Computed values

| compound | space group | system | experiment | theory | remark | result |
|---|---|---|---|---|---|---|
| Be1 Cd2 Hg1 Te4 | No. 8 | - | - | HSE06 | - | calculated band gap E_g 1.39 eV |
| skutterudite LaRu4Sb12 | - | - | - | rev-vdW-DF2 | - | electronic density of states near the Fermi level (within about 0.4 eV) 0.587 states/eV per atom |
| ordered Zn0.75Hg0.25Se | No. 42 | chemically ordered, Amm2 | - | PBEsol | - | average electron effective mass 0.05 m_e |
| Ge1 Zr1 | No. 194 | hexagonal wurtzite as starting point | - | r²SCAN | doubtful | mean carrier speed at the Fermi energy 4.376 10⁵ m/s |
| C2 Ta1 Zr1 | No. 164 | - | - | PBEsol | - | electronic density of states near the Fermi level (within about 0.4 eV) 0.256 states/eV per atom; G_Hill 206.5 GPa; VRH Young's modulus 499.6 GPa; elastic stiffness constant C11 548.1 GPa; elastic stiffness constant C12 141.2 GPa; elastic stiffness constant C13 168.9 GPa |
| WC-type RuB | - | - | - | LDA | - | electronic density of states near the Fermi level (within about 0.2 eV) 0.265 states/eV per atom; mean carrier speed at the Fermi energy 6.823 10⁵ m/s |
| As1 Sc2 Te1 | No. 166 | +3% uniaxial deformation along [11-20] | - | r2SCAN+SOC | - | electronic density of states near the Fermi level (within about 0.2 eV) 0.493 states/eV per atom; mean carrier speed at the Fermi energy 4.445 10⁵ m/s |
| Au1 Hf8 Ru3 | No. 123 | - | - | HSE06 | - | enthalpy of formation -0.54 eV atom⁻¹ |
| Cu1 Ir1 Ni5 Pd1 | No. 71 | - | - | PBEsol | - | theoretical density 11.75 g/cm³; nearest-neighbor distance averaged over all atoms 2.530 Å; unit-cell parameter a 5.066 Å; length of lattice vector b 5.169 Å; cell parameter along the c axis 7.074 Å; average distance from the Pd site to its 12 nearest neighbors 2.540 Å |
| Co1 In1 Pd4 | No. 65 | - | - | PBEsol+DMFT | - | maximum long-time d-shell magnetic moment in the paramagnetic phase 1.905 Bohr magnetons; largest unscreened (instantaneous) d-shell local moment 1.987 Bohr magnetons |
| Cd5 Se7 Zn2 | No. 160 | +1% biaxial strain parallel to (0001) | - | SevenNet-0 (machine-learned potential) | - | cell volume per atom 28.4 Å³/atom |
| Ge1 Mg2 Pb3 Sn2 Te8 | No. 12 | - | - | PET-MAD-S 1.6 (machine-learned potential) | - | bulk modulus 42 GPa |
| C1 Si8 Sn1 | No. 160 | -0.8% uniaxial deformation along [11-20] | - | PBEsol | - | electronic density of states near the Fermi level (within about 0.2 eV) 0.113 states/eV per atom; elastic strain energy 0.464 meV/atom; stress along the uniaxial loading direction (positive for tension) -0.981 GPa |
| Ca1 Sn1 Zn1 | No. 194 | - | - | HSE06 | - | electronic density of states near the Fermi level (within about 0.2 eV) 0.088 states/eV per atom |
| Mo2 S8 Ta1 Ti1 | No. 187 | +1.6% uniaxial deformation along [1-100] | - | HSE06+D3(BJ) | - | calculated band gap E_g 0.00 eV |
| Ag1 O2 Pt1 | No. 10 | - | - | SevenNet-l3i5 (machine-learned potential) | - | cell volume per atom 14.3 Å³/atom |
| F4 Xe1 | No. 87 | +1.5% [001]/[110] shear strain | - | HSE06+D3 | - | nearest-neighbor distance averaged over all atoms 1.949 Å; shortest F–neighbor distance in the first coordination shell 1.949 Å; maximum first-shell F–neighbour separation r_max 1.949 Å |
| Al3 Co1 Ni3 Pt1 | No. 38 | +1% biaxial strain parallel to (010) | - | HSE06 | - | cell volume per atom 12.1 Å³/atom |
| Cd1 Te1 | No. 166 | - | Cd1 Te1 (F-43m): shear modulus 13.9 GPa (polycrystal), Young's modulus 37.3 GPa | PET-OMat-S+D3(BJ) (machine-learned potential) | - | G_Hill 12.21 GPa; VRH Young's modulus 29.43 GPa; elastic stiffness constant C11 42.17 GPa; elastic stiffness constant C12 12.30 GPa; elastic stiffness constant C13 3.78 GPa; elastic stiffness constant C33 29.91 GPa |
| S1 Se5 Sn2 Ti1 | No. 156 | - | - | rVV10 | - | lowest optical-branch frequency at the BZ center (negative for an imaginary mode) -51.85 cm-1 |
| Sr2BiI | R-3m | - | - | PBEsol | - | elastic Debye temperature θ_D 153.2 K |
| Cr3 Sn1 | No. 223 | lattice parameters set to Mo3Sn values | - | WC | - | magnetic moment 0.00 μB per atom |
| Cd2 Mg1 Sn2 Te5 | No. 166 | - | - | LDA | - | electronic density of states near the Fermi level (within about 0.2 eV) 0.173 states/eV per atom |
| C2 Cu2 N2 S1 Se1 | No. 156 | - | - | r²SCAN | - | cell volume per atom 18.3 Å³/atom |
| Mo2 O8 Zr1 | No. 12 | -1.6% uniaxial deformation along [001] | - | vdW-DF-cx | - | average electron effective mass 0.95 m_e |
| Hf3TiC2S2 | P-3m1 | - | - | SevenNet-l3i5 (machine-learned potential) | - | cell volume per atom 14.4 Å³/atom |
| Rh1 V5 Zn2 | No. 115 | - | - | PBEsol | - | enthalpy of formation -0.14 eV atom⁻¹ |
| Au1 Ca1 Mg3 | No. 107 | - | - | HSE12+SOC | - | cell volume per atom 25.0 Å³/atom |
| Cd1 Ni7 | No. 225 | - | - | PBEsol | - | cell volume per atom 11.4 Å³/atom |
| C10H5F5Fe | No. 11 | under 2 GPa pressure | - | LDA | - | calculated band gap E_g 2.69 eV |
| L12 Ni3Fe | Pm-3m | - | - | r²SCAN | - | bulk modulus 210 GPa |
| S3 Se1 Sn1 Ta1 | No. 6 | - | - | r²SCAN | - | electronic density of states near the Fermi level (within about 0.2 eV) 0.392 states/eV per atom |